{"compound": "a shorted capacitor of polar (Pca21) Hf0.5Zr0.5O2 (001) between N-ended WN(0001) electrodes", "system": "8 cation planes thick, ordered alloy, NiAs-type WN strained to fit the film, abrupt single-domain model, polarization counted from cubic fluorite, planes counted from the interface that the polarization points away from", "method": "r2SCAN+rVV10", "remark": "not checked against measurements; the electrode is strained by up to 7.2%; the relaxation didn't fully converge; an electrode reconstructed", "mean cation Bader charge in cation plane 7 [e]": 2.67, "mean cation Bader charge in cation plane 8 [e]": 2.58}
{"compound": "short-circuited Mo(110)/HfO2(001)/Mo(110) capacitor with a polar Pca2_1 film", "system": "8 cation planes thick, bcc Mo strained to fit the film, abrupt single-domain model, polarization counted from cubic fluorite, planes counted from the interface that the polarization points away from", "method": "r2SCAN+rVV10", "remark": "not checked against measurements", "mean cation Bader charge in cation plane 7 [e]": 2.65, "mean cation Bader charge in cation plane 8 [e]": 2.29}
{"compound": "short-circuited TiC(111)/Pca2_1-Hf0.5Zr0.5O2(001)/TiC(111) heterostructure with each electrode terminated by its Ti plane", "system": "8 cation planes thick, ordered alloy, rock-salt TiC strained to fit the film, abrupt single-domain model, polarization counted from cubic fluorite, planes counted from the interface that the polarization points away from", "method": "r2SCAN+rVV10", "remark": "not checked against measurements; the film became distorted at an interface", "mean cation Bader charge in cation plane 7 [e]": 2.53, "mean cation Bader charge in cation plane 8 [e]": 1.95}
{"compound": "a shorted capacitor of wurtzite Al0.75Y0.25N (0001) between N-ended TaN(111) electrodes", "system": "8 cation planes thick, ordered alloy with zigzag chains of the rarer cation, rock-salt TaN strained to fit the film, abrupt single-domain model, planes counted from the interface that the polarization points away from", "method": "r2SCAN+rVV10", "remark": "not checked against measurements; the electrode is strained by up to 7.8%; an electrode reconstructed", "mean cation Bader charge in cation plane 7 [e]": 2.28, "mean cation Bader charge in cation plane 8 [e]": 2.28}
{"compound": "short-circuited IrO2(100)/Pca2_1-Hf0.5Zr0.5O2(001)/IrO2(100) heterostructure with each electrode terminated by its O plane", "system": "8 cation planes thick, ordered alloy, rutile IrO2 strained to fit the film, abrupt single-domain model, polarization counted from cubic fluorite, planes counted from the interface that the polarization points away from", "method": "r2SCAN+rVV10", "remark": "not checked against measurements; the film became distorted at an interface", "mean cation Bader charge in cation plane 7 [e]": 2.66, "mean cation Bader charge in cation plane 8 [e]": 2.63}
{"compound": "shorted thin-film capacitor of wurtzite-structured Al0.67Sc0.33N(0001) with N-terminated VN(111) as top and bottom electrodes", "system": "8 cation planes thick, ordered alloy with zigzag chains of the rarer cation, rock-salt VN strained to fit the film, abrupt single-domain model, planes counted from the interface that the polarization points away from", "method": "r2SCAN+rVV10", "remark": "not checked against measurements; an electrode reconstructed", "mean cation Bader charge in cation plane 7 [e]": 2.23, "mean cation Bader charge in cation plane 8 [e]": 2.25}
{"compound": "shorted thin-film capacitor of wurtzite-structured Al0.67Sc0.33N(0001) with Al-terminated CoAl(001) as top and bottom electrodes", "system": "8 cation planes thick, ordered alloy with zigzag chains of the rarer cation, CsCl-type CoAl strained to fit the film, abrupt single-domain model, planes counted from the interface that the polarization points away from", "method": "r2SCAN+rVV10", "remark": "not checked against measurements", "mean cation Bader charge in cation plane 7 [e]": 2.23, "mean cation Bader charge in cation plane 8 [e]": 2.00}
{"compound": "Ag(111)/w-GaN(0001)/Ag(111) capacitor in short circuit", "system": "8 cation planes thick, fcc Ag strained to fit the film, abrupt single-domain model, planes counted from the interface that the polarization points away from", "method": "r2SCAN+rVV10", "remark": "not checked against measurements", "mean cation Bader charge in cation plane 7 [e]": 1.61, "mean cation Bader charge in cation plane 8 [e]": 1.34}
{"compound": "short-circuited W(110)/Hf0.5Zr0.5O2(001)/W(110) capacitor with a polar Pca2_1 film", "system": "8 cation planes thick, ordered alloy, at +2% biaxial strain, bcc W strained to fit the film, abrupt single-domain model, polarization counted from cubic fluorite, planes counted from the interface that the polarization points away from", "method": "r2SCAN+rVV10", "remark": "not checked against measurements", "mean cation Bader charge in cation plane 7 [e]": 2.66, "mean cation Bader charge in cation plane 8 [e]": 2.29}
{"compound": "tetragonal PbTiO3(001) thin film (space group P4mm) with aluminum (001) top and bottom electrodes shorted together", "system": "17 cation planes thick, ending in TiO2, fcc Al strained to fit the film, abrupt single-domain model, planes counted from the interface that the polarization points away from", "method": "r2SCAN+rVV10", "remark": "not checked against measurements", "mean cation Bader charge in cation plane 7 [e]": 2.28, "mean cation Bader charge in cation plane 8 [e]": 1.43, "mean cation Bader charge in cation plane 9 [e]": 2.28, "mean cation Bader charge in cation plane 10 [e]": 1.43, "mean cation Bader charge in cation plane 11 [e]": 2.28, "mean cation Bader charge in cation plane 12 [e]": 1.43}
{"compound": "short-circuited metal-ferroelectric-metal capacitor of P4mm PbTiO3(001) with RuO2-terminated SrRuO3(001) as the metal", "system": "21 cation planes thick, ending in PbO, cubic perovskite SrRuO3 strained to fit the film, abrupt single-domain model, planes counted from the interface that the polarization points away from", "method": "r2SCAN+rVV10", "remark": "not checked against measurements", "mean cation Bader charge in cation plane 7 [e]": 1.43, "mean cation Bader charge in cation plane 8 [e]": 2.30, "mean cation Bader charge in cation plane 9 [e]": 1.43, "mean cation Bader charge in cation plane 10 [e]": 2.30, "mean cation Bader charge in cation plane 11 [e]": 1.43, "mean cation Bader charge in cation plane 12 [e]": 2.30}
{"compound": "tetragonal PbTiO3(001) thin film (space group P4mm) with platinum (001) top and bottom electrodes shorted together", "system": "17 cation planes thick, ending in PbO, fcc Pt strained to fit the film, single domain, with Ba in place of all the outermost cations at its top interface, polarized toward the top interface, planes counted from the interface that the polarization points away from", "method": "r2SCAN+rVV10", "remark": "not checked against measurements", "mean cation Bader charge in cation plane 7 [e]": 1.43, "mean cation Bader charge in cation plane 8 [e]": 2.30, "mean cation Bader charge in cation plane 9 [e]": 1.43, "mean cation Bader charge in cation plane 10 [e]": 2.30, "mean cation Bader charge in cation plane 11 [e]": 1.43, "mean cation Bader charge in cation plane 12 [e]": 2.30}
{"compound": "shorted thin-film capacitor of wurtzite-structured Al0.67Sc0.33N(0001) with Al-terminated RhAl(001) as top and bottom electrodes", "system": "8 cation planes thick, ordered alloy with zigzag chains of the rarer cation, CsCl-type RhAl strained to fit the film, abrupt single-domain model, planes counted from the interface that the polarization points away from", "method": "r2SCAN+rVV10", "remark": "not checked against measurements; the electrode is strained by up to 5.3%", "mean cation Bader charge in cation plane 7 [e]": 2.22, "mean cation Bader charge in cation plane 8 [e]": 2.01}
{"compound": "FE BaTiO3 (tetragonal, P4mm, (001) orientation) between the Ir-terminated faces of two IrAl(001) electrodes shorted together", "system": "16 cation planes thick, ending in TiO2 below and BaO above, CsCl-type IrAl strained to fit the film, abrupt single-domain model, polarized toward the top interface, planes counted from the interface that the polarization points away from", "method": "r2SCAN+rVV10", "remark": "not checked against measurements; the electrode is strained by up to 6.2%", "mean cation Bader charge in cation plane 7 [e]": 2.28, "mean cation Bader charge in cation plane 8 [e]": 1.56, "mean cation Bader charge in cation plane 9 [e]": 2.28, "mean cation Bader charge in cation plane 10 [e]": 1.56, "mean cation Bader charge in cation plane 11 [e]": 2.28, "mean cation Bader charge in cation plane 12 [e]": 1.56}
{"compound": "Pt(111)/w-Al0.67Sc0.33N(0001)/Pt(111) capacitor in short circuit", "system": "8 cation planes thick, ordered alloy with zigzag chains of the rarer cation, fcc Pt strained to fit the film, abrupt single-domain model, with 1/3 N added for each outermost cation at its top interface, polarized toward the top interface, planes counted from the interface that the polarization points away from", "method": "r2SCAN+rVV10", "remark": "not checked against measurements", "mean cation Bader charge in cation plane 7 [e]": 2.23, "mean cation Bader charge in cation plane 8 [e]": 2.20}
{"compound": "a shorted capacitor of wurtzite GaN (0001) between RuAl(110) electrodes", "system": "8 cation planes thick, CsCl-type RuAl strained to fit the film, abrupt single-domain model, planes counted from the interface that the polarization points away from", "method": "r2SCAN+rVV10", "remark": "not checked against measurements; the electrode is strained by up to 7.6%", "mean cation Bader charge in cation plane 7 [e]": 1.61, "mean cation Bader charge in cation plane 8 [e]": 1.24}
{"compound": "shorted thin-film capacitor of wurtzite-structured GaN(0001) with Ti-terminated TiN(111) as top and bottom electrodes", "system": "8 cation planes thick, rock-salt TiN strained to fit the film, abrupt single-domain model, planes counted from the interface that the polarization points away from", "method": "r2SCAN+rVV10", "remark": "not checked against measurements; the electrode is strained by up to 6.6%", "mean cation Bader charge in cation plane 7 [e]": 1.27, "mean cation Bader charge in cation plane 8 [e]": 0.88}
{"compound": "a shorted capacitor of tetragonal (P4mm) BaTiO3 (001) between Pt(001) electrodes", "system": "17 cation planes thick, ending in TiO2, at -1% biaxial strain, fcc Pt strained to fit the film, abrupt single-domain model, planes counted from the interface that the polarization points away from", "method": "r2SCAN+rVV10", "remark": "not checked against measurements", "mean cation Bader charge in cation plane 7 [e]": 2.29, "mean cation Bader charge in cation plane 8 [e]": 1.56, "mean cation Bader charge in cation plane 9 [e]": 2.29, "mean cation Bader charge in cation plane 10 [e]": 1.56, "mean cation Bader charge in cation plane 11 [e]": 2.29, "mean cation Bader charge in cation plane 12 [e]": 1.56}
{"compound": "a shorted capacitor of wurtzite GaN (0001) between Zr(0001) electrodes", "system": "8 cation planes thick, hcp Zr strained to fit the film, single domain, planes counted from the interface that the polarization points away from", "method": "r2SCAN+rVV10", "remark": "not checked against measurements; an electrode reconstructed; an interface reacted", "mean cation Bader charge in cation plane 7 [e]": 1.25, "mean cation Bader charge in cation plane 8 [e]": -0.61}
{"compound": "a shorted capacitor of polar (Pca21) Hf0.5Zr0.5O2 (001) between Mo(110) electrodes", "system": "8 cation planes thick, ordered alloy, bcc Mo strained to fit the film, abrupt single-domain model, polarization counted from cubic fluorite, with Y in place of all the outermost cations and 1/2 O removed for each outermost cation at its top interface, polarized toward the top interface, planes counted from the interface that the polarization points away from", "method": "r2SCAN+rVV10", "remark": "not checked against measurements", "mean cation Bader charge in cation plane 7 [e]": 2.65, "mean cation Bader charge in cation plane 8 [e]": 2.01}
{"compound": "short-circuited metal-ferroelectric-metal capacitor of P4mm BaTiO3(001) with RuO2-terminated SrRuO3(001) as the metal", "system": "17 cation planes thick, ending in BaO, cubic perovskite SrRuO3 strained to fit the film, abrupt single-domain model, with Pb in place of all the outermost cations at its top interface, polarized toward the top interface, planes counted from the interface that the polarization points away from", "method": "r2SCAN+rVV10", "remark": "not checked against measurements", "mean cation Bader charge in cation plane 7 [e]": 1.56, "mean cation Bader charge in cation plane 8 [e]": 2.30, "mean cation Bader charge in cation plane 9 [e]": 1.56, "mean cation Bader charge in cation plane 10 [e]": 2.30, "mean cation Bader charge in cation plane 11 [e]": 1.56, "mean cation Bader charge in cation plane 12 [e]": 2.30}
{"compound": "shorted thin-film capacitor of wurtzite-structured GaN(0001) with Si-terminated CoSi2(111) as top and bottom electrodes", "system": "8 cation planes thick, fluorite-type CoSi2 strained to fit the film, abrupt single-domain model, planes counted from the interface that the polarization points away from", "method": "r2SCAN+rVV10", "remark": "not checked against measurements; an electrode reconstructed", "mean cation Bader charge in cation plane 7 [e]": 1.62, "mean cation Bader charge in cation plane 8 [e]": 1.30}
{"compound": "tetragonal KNbO3(001) thin film (space group P4mm) with gold (001) top and bottom electrodes shorted together", "system": "17 cation planes thick, ending in NbO2, fcc Au strained to fit the film, abrupt single-domain model, planes counted from the interface that the polarization points away from", "method": "r2SCAN+rVV10", "remark": "not checked against measurements", "mean cation Bader charge in cation plane 7 [e]": 2.86, "mean cation Bader charge in cation plane 8 [e]": 0.83, "mean cation Bader charge in cation plane 9 [e]": 2.85, "mean cation Bader charge in cation plane 10 [e]": 0.83, "mean cation Bader charge in cation plane 11 [e]": 2.84, "mean cation Bader charge in cation plane 12 [e]": 0.83}
{"compound": "tetragonal PbZr0.5Ti0.5O3(001) thin film (space group P4mm) with platinum (001) top and bottom electrodes shorted together", "system": "17 cation planes thick, ending in PbO, ordered alloy, fcc Pt strained to fit the film, abrupt single-domain model, planes counted from the interface that the polarization points away from", "method": "r2SCAN+rVV10", "remark": "not checked against measurements", "mean cation Bader charge in cation plane 7 [e]": 1.40, "mean cation Bader charge in cation plane 8 [e]": 2.46, "mean cation Bader charge in cation plane 9 [e]": 1.40, "mean cation Bader charge in cation plane 10 [e]": 2.46, "mean cation Bader charge in cation plane 11 [e]": 1.40, "mean cation Bader charge in cation plane 12 [e]": 2.46}